With DD-r2SCAN, we obtain for B on Si's site next to C on N's site in β-Si3N4 (P63/m) (on the N site with 3 Si neighbours at a mean 1.73 Å, net spin 1 μB at charge +1 and 0 μB at charge 0) (remark: such values missed their lab check) an effective phonon energy (charge +1, along the +1/0 configuration coordinate) of 53 meV, a relaxation energy (charge 0, from the geometry of charge +1) of 1.61 eV, a Huang Rhys factor (charge 0, from the geometry of charge +1) of 21, an effective phonon energy (charge 0, along the +1/0 configuration coordinate) of 71 meV and an emission width at 0 K (electron capture at charge +1) of 0.49 eV.
Calculations on In on Ta's site in ferroelectric LiTaO3 (R3c) with DD-RSH-CAM yield a transition level above valence band (+3/+2) of 1.92 eV, a transition level below conduction band (+3/+2) of 4.62 eV, a transition level above valence band (+2/-1) of 2.13 eV and a transition level below conduction band (+2/-1) of 4.41 eV.
Calculations on an iridium atom occupying a zirconium lattice site in monoclinic zirconium oxide (charge +1, spin 1, about C1 symmetry, nucleus: Ir with 6 O at 1.85 to 2.05 Å, part of the defect and with the most spin) with r2SCAN on HSE06 geometries (remark: transition-metal guests' couplings missed their lab check; the ground state is unsure; the orbital term is left out, and may be large; the isotropic part lacks core polarization; in a test radical the isotropic part was over 25% off the all-electron value) yield an axial ¹⁹³Ir hyperfine coupling b (A∥ = a + 2b) of 10.2 MHz.
With HSE06 on r2SCAN geometries, we obtain for a Zn atom (bonded to 4 O at 1.88 to 2.12 Å) in amorphous Ga-Zn oxide (Ga:Zn = 1:2) (defect-free, quenched sample 3) (remark: such values missed their lab check; a learned potential made the glass) a quadrupole coupling C_Q of ⁶⁷Zn of 30.1 MHz.
With r2SCAN+rVV10, we obtain for a short-circuited Pt(001)/BaTiO3(001)/Pt(001) capacitor with a tetragonal P4mm film (17 cation planes thick, ending in BaO, fcc Pt strained to fit the film, abrupt single-domain model, with Ca in place of all the outermost cations at its top interface, polarized away from the top interface, reached by spontaneous reversal from the opposite polarity, planes counted from the interface that the polarization points away from) (remark: not checked against measurements) a density of states at the Fermi level in cation plane 7 of 9.5e-07 per eV per cation, a density of states at the Fermi level in cation plane 8 of 9.8e-06 per eV per cation, a density of states at the Fermi level in cation plane 9 of 6.7e-08 per eV per cation, a density of states at the Fermi level in cation plane 10 of 2.7e-06 per eV per cation, a density of states at the Fermi level in cation plane 11 of 4.3e-08 per eV per cation and a density of states at the Fermi level in cation plane 12 of 2.3e-05 per eV per cation.
With TASK on r2SCAN geometries, we obtain for InP (F-43m) with Zr replacing 3.12% of the In atoms (6.1×10²⁰ cm⁻³) (periodic array of neutral dopants, at the undoped r2SCAN+rVV10 lattice, site symmetry -42m, no spin-orbit coupling) (remark: not checked against measurements) a theoretical band gap of the undoped host of 1.814 eV.
Calculations on an interstitial N2 molecule in amorphous In-Ga-Zn oxide (In:Ga:Zn = 3:2:1) (mean over sites beside voids) with HISS + transition-state theory with r2SCAN prefactors (remark: a learned potential made the glass; not checked against measurements; a lower hop is often missed; one hop doesn't show how mobile it is) yield a log10 of the lowest-barrier hop's rate per second (charge 0, N2 moves to another place, at 100 °C) of -10.2, a log10 of the lowest-barrier hop's rate per second (charge 0, N2 moves to another place, at 250 °C) of -3.8 and a log10 of the lowest-barrier hop's rate per second (charge 0, N2 moves to another place, at 400 °C) of -0.3.
With PBE0-D3(BJ)/SMD//B3LYP-D4, we obtain for the aqueous cleavage of the Si-O bond of Si(CH3)2(OH)-OSi(OH)3 (a cluster model of a low-k organosilicate) by two HF (3 further explicit waters, etchant at 1 mol/L, its parts already together, an alternative to the lowest path found, associative path) (remark: this method missed its lab check) a Gibbs energy barrier at 25 °C (largest rise from the reactants or any minimum reached first) of 71.1 kJ/mol.
Calculations on diffusion of the pair of substitutional S and a vacancy on Si sites in bulk tetragonal WSi2 with DFT-r2SCAN (remark: this method missed its lab check) yield a migration barrier of 1.28 eV.
Calculations on a C atom (in C3H7O2V; bonded to 3 H and C; one of 2 alike) of the adsorbed product of the step O-H* + O-VO(OiPr)2* → (O)2VO(OiPr)* + iPrOH (earlier: VO(OiPr)3 binds at O-H and loses OiPr as iPrOH) on amorphous SiO2 with 4.1 OH per nm² (coverage 0.69 per nm²) with HSE06 ΔSCF on r2SCAN+rVV10 geometries (remark: not checked against measurements; one small patch, and a learned potential made the glass; the surface is metastable, as it has a lower form; the product may have lower forms) yield a core-level C 1s binding-energy shift (relative to C bonded to 3 H and C in gaseous VO(OiPr)3) of 0.13 eV.
Calculations on an O atom (in CH3O; bonded to C, and to Si of the surface) of reacted MeOH (split into CH3O (on Si) and H (on C)) on bare 4H-SiC(11-20) (coverage 0.93 per nm²) with HSE06 ΔSCF on r2SCAN+rVV10 geometries (remark: other products may be lower) yield a core-level O 1s binding energy (from the vacuum level of the adsorbate-free surface, calibrated to one measured line) of 536.57 eV.
With HSE06 ΔSCF on r2SCAN+rVV10 geometries, we obtain for a surface Hf atom (bonded to 4 O, and to 2 O of the adsorbate; 0.8 Å below the adsorbate-free surface's top heavy atom) beside reacted H2O2 (split into HO2 (on Hf) and H (on O)) on clean (001) face of HfO2 in the monoclinic phase (coverage 0.95 per nm²) (remark: its lab check passed, but had no case like this; the surface is metastable, as it has a lower form; other products may be lower; less sure for a transition metal in a compound) a core-level Hf 4f7/2 binding-energy shift (relative to the substrate's own line) of -0.11 eV.
Calculations on solid Ta(C5H15N2Si)(NtBu)(NMe2)2 (C5H15N2Si has SMILES CN(C)[N-][Si](C)(C)C) (molecular crystal, space group P21/c, 8 formula units per primitive cell) with rev-vdW-DF2 yield a density of 1.530 g/cm³ and a lattice constant along the unique axis of 33.381 Å.
Calculations on an O atom (bonded to 1 Ga and 2 Zn; 2.92 Å from the defect) at interstitial H (charge +1; as a hydroxyl; nearest metals Ga at 2.4 Å, Ga at 2.8 Å, Ga at 2.8 Å, Zn at 2.8 Å and Ga at 2.9 Å) in non-crystalline In–Ga–Zn oxide with [In]:[Ga]:[Zn] = 1:2:1 with DFT-r2SCAN (remark: not checked against measurements; a learned potential made the glass; includes a lasting rearrangement of the glass; without the cell's charged background, about 0.2 eV higher per unit of positive charge; with the core hole its sign may differ) yield an initial-state O 1s binding-energy shift (relative to its element's mean in the defect-free film) of -0.44 eV and an initial-state O 1s binding-energy shift (relative to the same atom without the defect) of -0.02 eV.
Calculations on gaseous BH(OH)2 (name: dihydroxyborane) with binary-encounter-Bethe (BEB) theory on G0W0 levels//ωB97X-D3(BJ) (remark: not checked against measurements) yield a total electron-impact ionization cross section at 200 eV of 4.98 Å², a total electron-impact ionization cross section at 500 eV of 3.08 Å² and a total electron-impact ionization cross section at 1000 eV of 1.91 Å².
Calculations on F-covered W(100) at a coverage of 15.0 F atoms/nm², starting from the clean surface (0.80 nm² cell) with RPBE//r2SCAN+rVV10 (remark: r2SCAN+rVV10 missed its lab check on level shifts; r2SCAN+rVV10's magnetism here may be an artefact) yield a work function of 6.08 eV and a change in work function from the unmodified surface of 1.90 eV.
With LAK on r2SCAN geometries, we obtain for an O atom (neighbours Ga at 1.87 Å (which has 4 O), Ga at 1.91 Å (3 O), In at 2.24 Å (6 O); 5.46 Å from the defect) at an O vacancy holding one H (charge 0; as H on metal; the missing O was bonded to 1 In, 2 Ga and 1 Zn; nearest metals Ga at 1.8 Å, Ga at 2.2 Å, In at 2.4 Å, Zn at 2.9 Å and Ga at 3.6 Å) in non-crystalline In–Ga–Zn oxide with [In]:[Ga]:[Zn] = 2:3:1 (remark: a learned potential made the glass; it may ionize in a larger cell; this form is never the stable one in HSE06) a net s spin on the atom (in its PAW sphere) of 0.009 electrons and a net p spin on the atom (in its PAW sphere) of 0.042 electrons.
With LC-ωPBE-D3(BJ)/SMD//B3LYP-D4, we obtain for HF-induced splitting of WO2(OH)-OWO2OH (WO3 model cluster) at its W–O bond under aqueous conditions (2 further explicit waters, etchant at 1 mol/L, a path on which the metal first binds the new group) (remark: this method missed its lab check; no saddle was found, so a constrained structure stands in for it; includes the metal's uptake of water; the metal may hold too few waters; forms with a further bridge, which can be much lower, were left out) a Gibbs energy of the third transition state relative to the separated reactants (W-O breaks, 25 °C) of 4.4 kJ/mol.
Calculations on an In atom (bonded to 6 O; 3.74 Å from the defect) at an O vacancy with one H 2.6 Å away (charge -1; as H on metal; the missing O was bonded to 3 In and 1 Zn; the metals nearest to the vacant site are In at 1.8 Å, Zn at 2.3 Å, In at 2.3 Å, In at 2.6 Å and Zn at 2.8 Å) in non-crystalline In–Ga–Zn oxide with [In]:[Ga]:[Zn] = 2:1:3 with LAK on r2SCAN geometries (remark: such values missed their lab check, which had only other elements; a learned potential made the glass; it may ionize in a larger cell; metals trap two of the electrons, and in HSE06 such forms are almost never as stable as charge +1) yield a quadrupole coupling C_Q of ¹¹⁵In of -204 MHz.
With PBEsol on r2SCAN geometries, we obtain for lithium diffusing by the vacancy mechanism in titanium (Ti) (P63/mmc, no. 194) (on Ti's site, paired with a vacancy of Ti) (remark: not checked against measurements; a structure wasn't relaxed in its final electronic state) a migration barrier (within the (001) plane) of 0.49 eV, a upper bound on the migration barrier (in all three dimensions) of 0.61 eV, a top of the highest hop in which the guest moves (above the lowest guest-vacancy pair) of 0.46 eV and a solute-vacancy binding energy (positive if they attract) of 0.10 eV.
Calculations on Mg migration by the vacancy mechanism in BN (F-43m) (path: the lowest for long-range travel, on B's site, paired with a vacancy of B, charge -4) with DFT-r2SCAN (remark: the pair may not be bound; not checked against measurements) yield a lowest principal value of the saddle's elastic dipole less the ground state's orientation average (positive if it expands the crystal) of -10.1 eV, a middle principal value of the saddle's elastic dipole less the ground state's orientation average (positive if it expands the crystal) of -2.7 eV and a highest principal value of the saddle's elastic dipole less the ground state's orientation average (positive if it expands the crystal) of 17.8 eV.
Calculations on a Si atom (bonded to 4 Si at 2.32 to 2.37 Å; 3.2 Å from the defect's centre; 7.9 Å into the Si from the other interface) at interstitial H (charge +1; 8.3 Å into the Si from the interface) in a stack of Si(001)–Si3N4 interface with HSE06 ΔSCF (remark: atoms' shifts narrowly missed their lab check; one small model of the interface; the frozen core made Si's shifts 12% too large in test molecules) yield a core-level Si 2p binding-energy shift (relative to the same atom without the defect) of 0.44 eV.
Calculations on the aq. reaction producing CH3COOH + SiF3(OSbH2) from CH3C(O)OOH + SiF3(SbH2) (undissociated molecules at 1 mol/L in pure water, no explicit solvent) with r2SCAN-D4/SMD//B3LYP-D4 (remark: checked against only a few measurements) yield a Gibbs energy of reaction at 25 °C of -420.6 kJ/mol.
With DFT-r2SCAN, we obtain for a near-interface As vacancy at Al2O3 on cation-terminated In0.5Ga0.5As(001) (7.9 Å into the In0.5Ga0.5As from interface 1, the upper cation-terminated (001) face of In0.5Ga0.5As against Al2O3, at a site bonded to 2 Ga + 2 In) (remark: one site in one model; not converged with the cell's size; the same calculation in HSE06 missed its lab check) an effective correlation energy U (charge 0) of -0.04 eV and an effective correlation energy U (charge -1) of 0.40 eV.